Computed values

Formula  Method  Remark  Result
a single Os adatom on Mo(110)  transition-state theory on PBEsol with r2SCAN+rVV10's prefactor  the same calculation in r2SCAN+rVV10 missed its lab check on barriers  jump rate per path along the easiest diffusion direction at 25 °C 0.0026 s⁻¹; jump rate per path along the easiest diffusion direction at 100 °C 2.3 s⁻¹; jump rate per path along the easiest diffusion direction at 250 °C 5500 s⁻¹; jump rate per path along the easiest diffusion direction at 400 °C 400000 s⁻¹
lone Mn ad-atom on Ru(101̄0)  transition-state theory on r2SCAN+rVV10 with PBEsol's prefactor  this method missed its lab check on barriers; the slab's magnetism may be an artefact; only a scale, as the barrier is under 3 kT  jump rate per path along the easiest diffusion direction at 400 °C 3.2e+11 s⁻¹
isolated Mo adatom on Al(111) with 25% Pb in the top layer  transition-state theory on RPBE  not checked against measurements; the adatom is metastable, as it's lower once it enters or rearranges the surface; functionals disagree on its spin; the added element's arrangement is assumed; the prefactor is assumed, and may be tenfold off  jump rate per path along the easiest diffusion direction at 25 °C 1.4 s⁻¹; jump rate per path along the easiest diffusion direction at 100 °C 600 s⁻¹; jump rate per path along the easiest diffusion direction at 250 °C 660000 s⁻¹; jump rate per path along the easiest diffusion direction at 400 °C 3.5e+07 s⁻¹
a single Al adatom on monolayer MoS2 under 3% of biaxial tension  transition-state theory on rev-vdW-DF2 with r2SCAN+rVV10's prefactor  the same calculation in r2SCAN+rVV10 missed its lab check on barriers  jump rate per path along the easiest diffusion direction at 25 °C 2.9e+08 s⁻¹; jump rate per path along the easiest diffusion direction at 100 °C 2e+09 s⁻¹; jump rate per path along the easiest diffusion direction at 250 °C 1.8e+10 s⁻¹; jump rate per path along the easiest diffusion direction at 400 °C 6.1e+10 s⁻¹
lone Mg ad-atom on Ag(100)  transition-state theory on RPBE with r2SCAN+rVV10's prefactor  the same calculation in r2SCAN+rVV10 missed its lab check on barriers  jump rate per path along the easiest diffusion direction at 25 °C 7.1e+06 s⁻¹; jump rate per path along the easiest diffusion direction at 100 °C 1.1e+08 s⁻¹; jump rate per path along the easiest diffusion direction at 250 °C 2.3e+09 s⁻¹; jump rate per path along the easiest diffusion direction at 400 °C 1.3e+10 s⁻¹
a single Zr adatom on Cu(100)  transition-state theory on r2SCAN+rVV10  this method missed its lab check on barriers  jump rate per path along the easiest diffusion direction at 25 °C 22000 s⁻¹; jump rate per path along the easiest diffusion direction at 100 °C 940000 s⁻¹; jump rate per path along the easiest diffusion direction at 250 °C 6.8e+07 s⁻¹; jump rate per path along the easiest diffusion direction at 400 °C 7.3e+08 s⁻¹
isolated Rh adatom on Rh(111) with 0.25 ML I  transition-state theory on PBEsol  not checked against measurements; the added element's arrangement is assumed; the prefactor is assumed, and may be tenfold off  jump rate per path along the easiest diffusion direction at 25 °C 5e+08 s⁻¹; jump rate per path along the easiest diffusion direction at 100 °C 4.2e+09 s⁻¹; jump rate per path along the easiest diffusion direction at 250 °C 5.1e+10 s⁻¹; jump rate per path along the easiest diffusion direction at 400 °C 2.2e+11 s⁻¹
single In adatom on monolayer MoSe₂  transition-state theory on PBEsol with r2SCAN+rVV10's prefactor  the same calculation in r2SCAN+rVV10 missed its lab check on barriers; only a scale, as the barrier is under 3 kT  jump rate per path along the easiest diffusion direction at 250 °C 1.9e+11 s⁻¹; jump rate per path along the easiest diffusion direction at 400 °C 3.2e+11 s⁻¹
single Ta adatom on 3% biaxially tensile-strained Pt(111)  transition-state theory on RPBE with PBEsol's prefactor  not checked against measurements  jump rate per path along the easiest diffusion direction at 25 °C 1.9e+06 s⁻¹; jump rate per path along the easiest diffusion direction at 100 °C 3.4e+07 s⁻¹; jump rate per path along the easiest diffusion direction at 250 °C 9.2e+08 s⁻¹; jump rate per path along the easiest diffusion direction at 400 °C 5.8e+09 s⁻¹
isolated Ru adatom on one Ti layer pseudomorphic with Ta(110)  transition-state theory on r2SCAN+rVV10 with PBEsol's prefactor  not checked against measurements; the added element's arrangement is assumed  jump rate per path along the easiest diffusion direction at 25 °C 2100 s⁻¹; jump rate per path along the easiest diffusion direction at 100 °C 120000 s⁻¹; jump rate per path along the easiest diffusion direction at 250 °C 1.3e+07 s⁻¹; jump rate per path along the easiest diffusion direction at 400 °C 1.7e+08 s⁻¹
lone F ad-atom on W(211)  transition-state theory on RPBE with PBEsol's prefactor  the same calculation in r2SCAN+rVV10 missed its lab check on barriers  jump rate per path along the easiest diffusion direction at 25 °C 1.6e+09 s⁻¹; jump rate per path along the easiest diffusion direction at 100 °C 8.7e+09 s⁻¹; jump rate per path along the easiest diffusion direction at 250 °C 5.9e+10 s⁻¹; jump rate per path along the easiest diffusion direction at 400 °C 1.7e+11 s⁻¹
a single Ge adatom on bare NiSi(010), in the setting Pnma, whose b is the shortest axis  transition-state theory on RPBE with r2SCAN+rVV10's prefactor  the same calculation in r2SCAN+rVV10 missed its lab check on barriers; probably depends on the cell's size; the thin slab distorts; the surface is metastable, as it has a lower form  jump rate per path along the easiest diffusion direction at 25 °C 2.5 s⁻¹; jump rate per path along the easiest diffusion direction at 100 °C 680 s⁻¹; jump rate per path along the easiest diffusion direction at 250 °C 410000 s⁻¹; jump rate per path along the easiest diffusion direction at 400 °C 1.4e+07 s⁻¹
lone P ad-atom on Au(100)  transition-state theory on r2SCAN+rVV10  this method missed its lab check on barriers  jump rate per path along the easiest diffusion direction at 25 °C 0.00023 s⁻¹; jump rate per path along the easiest diffusion direction at 100 °C 0.42 s⁻¹; jump rate per path along the easiest diffusion direction at 250 °C 2100 s⁻¹; jump rate per path along the easiest diffusion direction at 400 °C 240000 s⁻¹
a single F adatom on bare ZrN(100)  transition-state theory on RPBE with r2SCAN+rVV10's prefactor  the same calculation in r2SCAN+rVV10 missed its lab check on barriers; the program warned about an electronic state  jump rate per path along the easiest diffusion direction at 25 °C 13 s⁻¹; jump rate per path along the easiest diffusion direction at 100 °C 2500 s⁻¹; jump rate per path along the easiest diffusion direction at 250 °C 940000 s⁻¹; jump rate per path along the easiest diffusion direction at 400 °C 2.6e+07 s⁻¹
a single In adatom on monolayer 1T-ZrS2  transition-state theory on r2SCAN+rVV10  this method missed its lab check on barriers; may depend on the cell and k-mesh; only a scale, as the barrier is under 3 kT  jump rate per path along the easiest diffusion direction at 250 °C 8.5e+10 s⁻¹; jump rate per path along the easiest diffusion direction at 400 °C 1.5e+11 s⁻¹